Ta4Nb4SiCN4 in C222 | GGA-PBEsol | DOS within ~0.4 eV of E_F 0.426 states/eV per atom | enthalpy of mixing ΔH_mix from the I-4m2 end members Ta2Nb2CN2 and Ta2Nb2SiN2 -8.147 meV per atom